Computed values

[Ce(C$_{3}$H$_{3}$O$_{4}$)(H$_{2}$O)$_{7}$]²⁺(aq), capped square antiprismatic, doublet, ligand bound by 2 carboxyl O, protonated at carboxyl O; ligand, in any protonation state: malonate
functional: B3LYP-D4/C-PCM with no outer waters
largest harmonic wavenumber: 3841 1/cm

aqueous [In(HO2)2(H2O)5]⁺, capped octahedral, singlet, ligand bound by 2 O, protonated at O ×2; ligand, in any protonation state: peroxide
functional: B3LYP-D4/C-PCM with no outer waters
largest harmonic wavenumber: 3820 1/cm

[Al(C$_{6}$H$_{5}$O)(H$_{2}$O)$_{5}$]²⁺(aq), octahedral, singlet, ligand bound by 1 phenolic O; ligand, in any protonation state: phenolate
functional: B3LYP-D4/C-PCM with no outer waters
largest harmonic wavenumber: 3806 1/cm

aqueous [FeCl3(OH)]⁻, tetrahedral, sextet
functional: B3LYP-D4/C-PCM with no outer waters
largest harmonic wavenumber: 3778 1/cm

[Mn(C$_{5}$H$_{7}$O$_{2}$)(H$_{2}$O)$_{4}$]⁺ dissolved in water, octahedral, sextet, ligand bound by 2 carbonyl O; ligand, in any protonation state: acetylacetonate
functional: B3LYP-D4/C-PCM with no outer waters
largest harmonic wavenumber: 3834 1/cm

aqueous [Ni(CHO2)(H2O)5]⁺, octahedral, triplet, ligand bound by 1 carboxyl O; ligand, in any protonation state: formate
functional: B3LYP-D4/C-PCM with no outer waters
largest harmonic wavenumber: 3825 1/cm

aqueous [Al(NH$_{2}$OH)(H$_{2}$O)$_{5}$]³⁺ ion, octahedral, singlet, ligand bound by 1 O on N, protonated at amine N; ligand, in any protonation state: hydroxylamine
functional: B3LYP-D4/C-PCM with no outer waters
largest harmonic wavenumber: 3802 1/cm

[Ru(OH)(H$_{2}$O)$_{5}$]⁺ dissolved in water, singlet with an octahedral ligand arrangement
functional: B3LYP-D4/C-PCM with no outer waters
largest harmonic wavenumber: 3817 1/cm

[Hf(C$_{6}$H$_{5}$O$_{7}$)(OH)$_{3}$]²⁻ anion in water, distorted octahedral, singlet, ligand bound by 1 alcohol OH and 2 carboxyl O, protonated at coordinated alcohol O; ligand, in any protonation state: citrate
functional: B3LYP-D4/C-PCM with no outer waters
largest harmonic wavenumber: 3846 1/cm

aqueous [Cu(C4H13N3)(H2O)]⁺, roughly tetrahedral, singlet, ligand bound by 3 amine N; ligand, in any protonation state: diethylenetriamine
functional: B3LYP-D4/C-PCM with no outer waters
largest harmonic wavenumber: 3840 1/cm

[Cd(SO$_{4}$)(H$_{2}$O)$_{5}$] in aqueous solution, octahedral, singlet, ligand bound by 1 sulfuryl O; ligand, in any protonation state: sulfate
functional: B3LYP-D4/C-PCM with no outer waters
largest harmonic wavenumber: 3829 1/cm

[AuI$_{3}$]²⁻ anion in water, trigonal planar, singlet
functional: B3LYP-D4/C-PCM with no outer waters
largest harmonic wavenumber: 130 1/cm

[Al(C$_{2}$H$_{6}$O$_{7}$P$_{2}$)(H$_{2}$O)$_{5}$]⁺ dissolved in water, octahedral, singlet, ligand bound by 1 phosphoryl O, protonated at alcohol O and phosphoryl O ×2; ligand, in any protonation state: 1-hydroxyethane-1,1-diphosphonate
functional: B3LYP-D4/C-PCM with no outer waters
largest harmonic wavenumber: 3811 1/cm

[NbO(H$_{2}$PO$_{4}$)(OH)$_{2}$(H$_{2}$O)$_{2}$] in aqueous solution, distorted octahedral, singlet, ligand bound by 1 phosphoryl O, protonated at phosphoryl O ×2; ligand, in any protonation state: phosphate
functional: B3LYP-D4/C-PCM with no outer waters
largest harmonic wavenumber: 3809 1/cm

[Y(NH$_{3}$)(OH)(H$_{2}$O)$_{6}$]²⁺(aq), DD-8 geometry, singlet
functional: B3LYP-D4/C-PCM with no outer waters
largest harmonic wavenumber: 3838 1/cm

[GaF$_{3}$(H$_{2}$O)$_{3}$] in aqueous solution, singlet with an octahedral ligand arrangement
functional: B3LYP-D4/C-PCM with no outer waters
largest harmonic wavenumber: 3820 1/cm